SnPt$_2$(100) (space group I4/mmm) (5.9 Å thick layer) was studied in r²SCAN+SOC, where its electron work function equals 4.91 eV.
Within r²SCAN+SOC, Zn$_5$Ag$_4$(100) (space group I4/mmm) (4.1 Å thick layer) is found to have an electron work function of 4.01 eV.
Within DFT-PBEsol, Ga$_3$CoTi$_2$(10-10) (space group P6$_3$/mmc) (8.7 Å thick layer) is found to have an electron work function of 4.00 eV.
Within DFT-PBEsol, Ni$_4$SrP$_2$(001) (space group P4$_2$/mnm) (3.5 Å thick layer) is found to have an electron work function of 3.25 eV.
Cl incorporated on the Se sublattice (site 4 of 6) in a sheet of WZrPdSe$_6$ (1 in every 18 substituted) was studied in DFT (LDA) (remark: doubtful), where its electron work function equals 5.58 eV.
Within HSE12s, the (010) surface of Ta5Ru6Pt (space group Immm) (10.2 Å film) is found to have an electron work function of 3.83 eV.
NiLa$_5$Te$_2$(100) (space group Pbam) (8.1 Å thick layer) was studied in HISS, where its electron work function equals 2.75 eV.
The (0001) surface of UPt3 (space group P63/mmc) (9.9 Å film) was studied in DFT-PBEsol, where its electron work function equals 4.44 eV.
Within HISS, RhTi$_2$(110) (space group I4/mmm) (6.4 Å thick layer) is found to have an electron work function of 4.32 eV.
Within HISS, Al$_3$Ga$_2$(10-11) (space group R-3m) (5.0 Å thick layer) is found to have an electron work function of 3.97 eV.
Within DFT (r2SCAN), NiRuTi$_2$Ge$_2$(100) (space group Pmn2$_1$) (7.6 Å thick layer) is found to have an electron work function of 4.47 eV.
Zn$_2$RuZr$_3$(10-10) (space group P-3m1) (4.0 Å thick layer) was studied in DFT-PBEsol, where its electron work function equals 3.85 eV.
AlNiCo$_2$(100) (space group I-4m2) (7.3 Å thick layer) was studied in DFT (LDA), where its electron work function equals 5.04 eV.
A slab cut parallel to the (010) plane of NiCuMg$_2$Ge$_2$ (film thickness ca. 12 Å, Miller indices {001} in the underlying tetragonal lattice, In substitution at the outermost Mg positions) was studied in DFT-PBEsol, where its electron work function equals 4.35 eV.
Within vdW-DF-C09, the (110) surface of CaZr4Zn5 (space group P4/mmm) (9.5 Å film) is found to have an electron work function of 3.36 eV.
Within DFT (r2SCAN), Ti$_4$C$_2$SSe(11-20) (space group P-6m2) (8.0 Å thick layer) is found to have an electron work function of 3.93 eV.
PdNb$_2$(100) (space group Fmmm) (3.6 Å thick layer) was studied in DFT (r2SCAN), where its electron work function equals 3.94 eV.
Within DFT-PBEsol, ZnPtZr$_4$(100) (space group C2/m) (10.9 Å thick layer) is found to have an electron work function of 3.92 eV.
CuRh$_4$Zr$_5$(110) (space group P4/mmm) (4.6 Å thick layer) was studied in DFT (r2SCAN), where its electron work function equals 3.80 eV.
IrRuCaSi$_2$(100) (space group I-4m2) (6.2 Å thick layer) was studied in hybrid DFT (HSE06) (remark: doubtful), where its electron work function equals 4.37 eV.
The (110) surface of ScPtPdIn (space group F-43m) (4.6 Å film) was studied in r²SCAN+SOC, where its electron work function equals 3.93 eV.
Ni$_2$Ta$_2$GeSi(010) (space group Pmc2$_1$) (21.2 Å thick layer) was studied in DFT (r2SCAN), where its electron work function equals 4.34 eV.
Within r²SCAN+D3(BJ), a sheet of GeSeTe (space group Pmm2) (3 layers) (remark: doubtful) is found to have an electron work function of 4.59 eV.
Within DFT (r2SCAN), the (110) surface of TiV3 (space group Cmcm) (9.9 Å film) is found to have an electron work function of 3.45 eV.